{"compound": "amorphous InGaZnO4", "system": "nearest metal to an H on metal at an O vacancy holding one H (charge -1; with two electrons trapped on metals)", "method": "DFT (r2SCAN)", "remark": "such values missed their lab check, which had only other elements; a learned potential made the glass; most sites may ionize in a larger cell; some sites include a lasting rearrangement of the glass; most sites are probably less stable than at charge +1", "mean magnitude of the ¹¹⁵In quadrupolar coupling constant C_Q over 13 sites where that atom is In [MHz]": 287, "¹¹⁵In C_Q magnitude (min. of 13 In sites) [MHz]": 93, "unsigned quadrupolar coupling C_Q of the ¹¹⁵In nucleus, greatest value among 13 sites where the species is In [MHz]": 414, "¹¹⁵In C_Q magnitude std. dev. (1σ, 13 In sites) [MHz]": 89, "size of the quadrupole coupling C_Q of ¹¹⁵In (mean over the 5 sites where it's bonded to 4 O and 1 H) [MHz]": 279, "size of the quadrupole coupling C_Q of ¹¹⁵In (mean over the 6 sites where it's bonded to 5 O and 1 H) [MHz]": 253}